| compound | symmetry | case | functional | remark | result |
|---|---|---|---|---|---|
| diamond cubic Si | Fd-3m | Zn–O defect pair (Zn_Si–Oᵢ), net spin 1 μB at charge -1 and 0 μB at charge -2 | HSE | the pair isn't bound at some charges; one vibration describes it poorly; from an extrapolated curve; such barriers missed their lab check, and real ones can be far lower | hole capture barrier Eb (classical, CCD, initial charge state q = -2) 1.49 eV |
| rock-salt MgO | - | Cr incorporated on the Mg sublattice (Cr_Mg), net spin 2 μB at charge +2 and 3 μB at charge +1 | r²SCAN | from an extrapolated curve; such barriers missed their lab check, and real ones can be far lower | hole capture barrier Eb (classical, CCD, initial charge state q = +1) 0.18 eV; nonradiative hole capture barrier in the Marcus approximation, charge state +1 before capture 0.19 eV |
| c-In₂O₃ | - | F–vacancy defect pair (F_O–v_In), on the In site with 6 O neighbours at a mean 2.19 Å, net spin 1 μB at charge +1 and 0 μB at charge 0 | r²SCAN | one charge is never the lowest (negative U); a lower electronic state was found; such barriers missed their lab check, and real ones can be far lower | electron capture barrier Eb (classical, CCD, initial charge state q = +1) 0.09 eV; Marcus electron-capture barrier, q = +1 0.05 eV |
| 4H-SiC | P63mc | B on C's site next to Mg on Si's site, on the quasi-cubic site of C and the quasi-cubic site of Si, net spin 1 μB at charge -2 and 0 μB at charge -3 | HSE | the pair isn't bound at some charges; such barriers missed their lab check, and real ones can be far lower | electron capture barrier Eb (classical, CCD, initial charge state q = -2) 0.05 eV; Marcus electron-capture barrier, q = -2 0.05 eV |
| wurtzite ZnO | P63mc | Ag on Zn's site next to a vacancy of Zn, net spin 0 μB at charge -1 and 1 μB at charge -2 | r²SCAN | from an extrapolated curve; such barriers missed their lab check, and real ones can be far lower | hole capture barrier Eb (classical, CCD, initial charge state q = -2) 0.10 eV |
| HfZrO4 | Pc | Mg on Hf's site next to a vacancy of O, on the O site with 2 Hf + 1 Zr neighbours at a mean 2.11 Å, net spin 0 μB at charge +2 and 1 μB at charge +1 | HSE | one charge is never the lowest (negative U); one vibration describes it poorly; from an extrapolated curve; such barriers missed their lab check, and real ones can be far lower | electron capture barrier Eb (classical, CCD, initial charge state q = +2) 0.00 eV; Marcus electron-capture barrier, q = +2 0.04 eV |
| 2H-WSe₂ | P6₃/mmc | Ti incorporated on the W sublattice (Ti_W), net spin 0 μB at charge 0 and 1 μB at charge -1 | r²SCAN | the spin is unsure; such barriers missed their lab check, and real ones can be far lower | hole capture barrier Eb (classical, CCD, initial charge state q = -1) 0.57 eV; nonradiative hole capture barrier in the Marcus approximation, charge state -1 before capture 0.45 eV |
| monoclinic HfO₂ | - | N–vacancy defect pair (N_O–v_O), on the O site with 3 Hf neighbours at a mean 2.08 Å and the O site with 3 Hf neighbours at a mean 2.08 Å, net spin 1 μB at charge +2 and 0 μB at charge +1, in a metastable form at charge +1 | DD-r²SCAN | one charge is never the lowest (negative U); the host also self-traps holes; from an extrapolated curve; such barriers missed their lab check, and real ones can be far lower | hole capture barrier Eb (classical, CCD, initial charge state q = +1) 0.30 eV |
| β-Si₃N₄ | - | C–Ti defect pair (C_Si–Ti_Si), net spin 0 μB at charge 0 and 1 μB at charge -1, in a metastable form at charge -1 | DD-r²SCAN | such barriers missed their lab check, and real ones can be far lower | electron capture barrier Eb (classical, CCD, initial charge state q = 0) 1.80 eV; Marcus electron-capture barrier, q = 0 1.51 eV |
| low quartz (SiO₂) | - | P–Sn defect pair (P_Si–Sn_Si), net spin 0 μB at charge +1 and 1 μB at charge 0 | HSE | one vibration describes it poorly; such barriers missed their lab check, and real ones can be far lower | hole capture barrier Eb (classical, CCD, initial charge state q = 0) 1.80 eV; nonradiative hole capture barrier in the Marcus approximation, charge state 0 before capture 1.17 eV |
| cubic Y₂O₃ | Ia-3 | missing Y atom (v_Y), on the Y site with 6 O neighbours at a mean 2.28 Å, net spin 0 μB at charge -1 and 1 μB at charge -2, in a metastable form at charge -1 | HSE | one charge is never the lowest (negative U); a lower electronic state was found; one charge would lose its carrier to a band; the host also self-traps holes; such barriers missed their lab check, and real ones can be far lower | hole capture barrier Eb (classical, CCD, initial charge state q = -2) 0.24 eV; nonradiative hole capture barrier in the Marcus approximation, charge state -2 before capture 0.23 eV |
| monoclinic Ga₂O₃ | - | Al–vacancy defect pair (Al_Ga–v_O), on the O site with 3 Ga neighbours at a mean 1.91 Å and the Ga site with 6 O neighbours at a mean 2.00 Å, net spin 1 μB at charge +1 and 0 μB at charge 0, in a metastable form at charge 0 | HISS | one charge is never the lowest (negative U); the pair isn't bound at some charges; one vibration describes it poorly; such barriers missed their lab check, and real ones can be far lower | electron capture barrier Eb (classical, CCD, initial charge state q = +1) 0.06 eV; Marcus electron-capture barrier, q = +1 0.00 eV |
| baddeleyite (ZrO₂) | - | Cu incorporated on the Zr sublattice (Cu_Zr), net spin 3 μB at charge +2 and 2 μB at charge +1 | DD-r²SCAN | the same atoms are lower as another defect; the spin is unsure; the host also self-traps holes; from an extrapolated curve; such barriers missed their lab check, and real ones can be far lower | hole capture barrier Eb (classical, CCD, initial charge state q = +1) 0.05 eV; nonradiative hole capture barrier in the Marcus approximation, charge state +1 before capture 0.06 eV |
| 2H-AlN | - | Sc–H defect pair (Sc_Al–Hᵢ), net spin 0 μB at charge +1 and 1 μB at charge 0, in a metastable form at charge +1 | DD-r²SCAN | one charge is never the lowest (negative U); the carrier moves to other atoms on the way, and a lower barrier may exist; one vibration describes it poorly; such barriers missed their lab check, and real ones can be far lower | electron capture barrier Eb (classical, CCD, initial charge state q = +1) 0.62 eV |
| rutile SnO₂ | - | Hg incorporated on the Sn sublattice (Hg_Sn), net spin 2 μB at charge 0 and 1 μB at charge -1 | HSE | from an extrapolated curve; such barriers missed their lab check, and real ones can be far lower | electron capture barrier Eb (classical, CCD, initial charge state q = 0) 0.09 eV |
| zinc-blende GaP | F-43m | interstitial Ga (Gaᵢ), net spin 1 μB at charge 0 and 0 μB at charge -1 | DD-r²SCAN | one charge is never the lowest (negative U); the carrier changes its orbital on the way; from an extrapolated curve; such barriers missed their lab check, and real ones can be far lower | electron capture barrier Eb (classical, CCD, initial charge state q = 0) 0.10 eV |
| antiferrodistortive SrTiO₃ | - | Ni incorporated on the Ti sublattice (Ni_Ti), net spin 1 μB at charge -1 and 2 μB at charge -2 | HSE | one charge is never the lowest (negative U); a lower electronic state was found; depends on the cell's size; may include a distortion of the host itself; such barriers missed their lab check, and real ones can be far lower | electron capture barrier Eb (classical, CCD, initial charge state q = -1) 0.27 eV; Marcus electron-capture barrier, q = -1 0.35 eV; hole capture barrier Eb (classical, CCD, initial charge state q = -2) 0.01 eV; nonradiative hole capture barrier in the Marcus approximation, charge state -2 before capture 0.02 eV |
| α-Al₂O₃ | - | C incorporated on the Al sublattice (C_Al), net spin 2 μB at charge +3 and 1 μB at charge +2 | HSE | such barriers missed their lab check, and real ones can be far lower | hole capture barrier Eb (classical, CCD, initial charge state q = +2) 0.21 eV |
| wurtzite GaN | P6₃mc | Al–H defect pair (Al_Ga–Hᵢ), net spin 1 μB at charge 0 and 0 μB at charge -1 | DD-r²SCAN | one charge is never the lowest (negative U); the pair isn't bound at some charges; such barriers missed their lab check, and real ones can be far lower | electron capture barrier Eb (classical, CCD, initial charge state q = 0) 0.03 eV; Marcus electron-capture barrier, q = 0 0.05 eV; nonradiative hole capture barrier in the Marcus approximation, charge state -1 before capture 0.25 eV |
| ZrSiO4 | I41/amd | F on O's site, net spin 0 μB at charge +1 and 1 μB at charge 0 | HSE | one charge is never the lowest (negative U); from an extrapolated curve; such barriers missed their lab check, and real ones can be far lower | electron capture barrier Eb (classical, CCD, initial charge state q = +1) 0.01 eV; Marcus electron-capture barrier, q = +1 0.02 eV |
| bixbyite Sc₂O₃ | - | H interstitial (Hᵢ), net spin 1 μB at charge 0 and 0 μB at charge -1 | HSE | one charge is never the lowest (negative U); such barriers missed their lab check, and real ones can be far lower | electron capture barrier Eb (classical, CCD, initial charge state q = 0) 0.59 eV; Marcus electron-capture barrier, q = 0 0.64 eV; nonradiative hole capture barrier in the Marcus approximation, charge state -1 before capture 0.07 eV |
| zinc-blende GaAs | F-43m | S–vacancy defect pair (S_As–v_As), net spin 0 μB at charge 0 and 1 μB at charge -1 | HISS | the same atoms are lower as another defect; it has rearranged away from the named sites; one vibration describes it poorly; such barriers missed their lab check, and real ones can be far lower | electron capture barrier Eb (classical, CCD, initial charge state q = 0) 0.05 eV; Marcus electron-capture barrier, q = 0 0.00 eV |
| hexagonal La₂O₃ | - | Co incorporated on the La sublattice (Co_La), net spin 3 μB at charge -1 and 2 μB at charge -2, in a metastable form at charge -1 | HSE | it has rearranged away from the named sites; a real capture probably passes through an excited state; such barriers missed their lab check, and real ones can be far lower | electron capture barrier Eb (classical, CCD, initial charge state q = -1) 0.06 eV; Marcus electron-capture barrier, q = -1 0.05 eV |
| C | Fd-3m | S on C's site next to interstitial H, net spin 0 μB at charge +1 and 1 μB at charge 0 | DD-r²SCAN | from an extrapolated curve; such barriers missed their lab check, and real ones can be far lower | electron capture barrier Eb (classical, CCD, initial charge state q = +1) 1.17 eV |